Calculated properties

A neutral Al atom on C's site in clean C(001)-2×1 (diamond) (1.01 nm² cell) was studied in r2SCAN+rVV10 (remark: a structure isn't fully relaxed; its electronic state is in doubt), where its Bader charge of the Al atom (in the fourth atomic layer (between the dimer rows)) equals 2.40 e.